Computed values

| formula | symmetry | case | method | result |
|---|---|---|---|---|
| InLiO | #65 | neutral vacancy on the O sublattice (V(O)), biaxial ε∥ = -0.8%, (110) plane in the ordered lattice's basis, cell size 24 atoms | WC | DOS near EF (about ±0.4 eV) 0.167 states/eV per atom |
| Hf4CN3 | #221 | - | DFT (r2SCAN) | DOS near EF (about ±0.4 eV) 0.250 states/eV per atom; Voigt–Reuss–Hill shear modulus 182.1 GPa; Young's modulus (Voigt–Reuss–Hill average) 447.5 GPa; alloy formation enthalpy from the Fm-3m parent compounds HfN and HfC -52.27 meV per atom; VRH Poisson's ratio 0.229; polycrystalline P-wave velocity 6.191 km s⁻¹ |
| rock-salt AlAs | Fm-3m | Si substituting for Al, 1 in 16 | DFT (PBEsol) | DOS near EF (about ±0.4 eV) 0.373 states/eV per atom |
| ZrNbS3Te | #156 | Zr-site Sc (Sc(Zr)), 1 out of 4 | rev-vdW-DF2 | DOS near EF (about ±0.4 eV) 0.652 states/eV per atom |
| BaCdSnH2 | #156 | neutral Sn on the Cd site (Sn(Cd)), 40-atom host supercell | PBE+D3 | DOS near EF (about ±0.4 eV) 0.133 states/eV per atom |
| Ti2TaPd3Si2Ge | #6 | - | DFT (PBE) | DOS near EF (about ±0.4 eV) 0.595 states/eV per atom |
| nickel monoarsenide (NiAs) | #36 | - | DFT (PBE) | DOS near EF (about ±0.4 eV) 0.545 states/eV per atom |
| IrPdGe | P31m | - | DFT (PBE) | DOS near EF (about ±0.4 eV) 0.689 states/eV per atom |